DFT results

* hexagonal LuFrS2 (P6_3/mmc, hexagonal): DFT-HSE06 theoretical E_g^dir 3.248 eV
* KAu2PSe4 (I222), at 4.5 GPa: GW (G0W0 from r2SCAN) theoretical E_g^dir 1.023 eV
* cubic CdO2, ε_biax = -3.6% in the (110) plane, all other strains zero: r2SCANh+SOC theoretical E_g^dir 3.128 eV, strain energy E_s 31.68 meV per atom, mean in-plane stress σ_∥ (positive = tensile) -12.31 GPa
* tetragonal Ca4S3Se (P4/mmm, tetragonal), at 0.5 GPa: PBE0-1/3 theoretical E_g^dir 4.532 eV
* ZrRhBi (F-43m): DFT-r2SCAN theoretical E_g^dir 1.467 eV
* rucklidgeite (PbBi2Te4) (R-3m): DFT-HSE06 theoretical E_g^dir 1.000 eV
* tetragonal CaSrO2 (I4_1/amd, tetragonal): DFT-PBEsol theoretical E_g^dir 3.304 eV
* trigonal GeSi3 (P3m1, trigonal), ε_biax = +1.2% in the (0001) plane: GFN1-xTB (tight binding) theoretical E_g^dir 0.645 eV
* tetragonal CGe2Si5 (I-42m, tetragonal), shear strain of +1.5% between the [110] and [001] directions: DFT-HSE06 theoretical E_g^dir 0.836 eV, strain energy E_s 1.211 meV per atom, τ 1.468 GPa
* trigonal Zr2HfS5Se (P3m1, trigonal): HISS theoretical E_g^dir 2.253 eV
* trigonal TiLiRbF6 (P312, trigonal): evGW@r2SCAN theoretical E_g^dir 11.94 eV
* monoclinic GaAlSe2 (Cm, monoclinic): DD-PBE0 theoretical E_g^dir 2.578 eV